1. AlHfIr2La (I-4m2): r2SCAN mean interband ε2 from 800 to 2500 nm 35